Simulation summary

- tantalum tungsten silicide TaW3Si8 [No. 69], Al_Si defect (next to 5 Si and 5 W), 1/16 substitution: PBE N(E) within ~0.4 eV of E_F 0.258 states/eV per atom
- CdO [Fm-3m], In substituting for Cd, 1 in 16: LDA N(E) within ~0.4 eV of E_F 0.035 states/eV per atom